Calculations on CaEu2Zn8 in Immm with PBE+U yield a V/N of 22.2 Å^3/atom.